Simulation summary

Crystal & Space group & Functional & E$_f$ [eV/atom] \\
\hline
Ir$_2$ZnAl & P4/mmm & r²SCAN & -0.67 \\